At the DFT-r2SCAN level, Nb2Mo2WAl [Cm] shows a ρ_calc of 9.914 g/cc, an average nearest-neighbor distance ⟨d_NN⟩ of 2.704 angstrom, a cell length a of 9.920 angstrom, a b-axis length of 3.219 angstrom, a lattice constant c of 6.490 angstrom and a lattice parameter β (conventional cell) of 107.9 °.